DFT results

optB88-vdW//rev-vdW-DF2 run on the reaction MoHCp(CO)3* + H* → MoH(CO)3* + CpH* on Mo(110) (remark: this method puts whole depositions too far uphill) finished: reaction energy (each species adsorbed separately) = 0.58 eV
optB88-vdW//rev-vdW-DF2 run on the reaction BHOC(CH3)(CHC(CH3)(O))* → BOC(CH3)(CHC(CH3)(O))* + H* on Ru(10-15) (remark: not checked against measurements) finished: reaction energy (each species adsorbed separately) = -0.46 eV
HSE06-D3(BJ)//r2SCAN+rVV10 run on amorphous SiO2 with 4.1 OH/nm², reaction [C2H3O2]* + MoO2Br2 → Br* + [C2H3O2]MoO2Br at a full inhibitor layer of acetic acid (bound by AcOH + OH* → C2H3O2* + H2O; 3.4 per nm²), A = 1.45 nm² per cell (remark: not checked against measurements; one patch of a glass that a learned potential made; the slab has a lower form) finished: reaction energy (from the separated reactants to the separated products) = 0.73 eV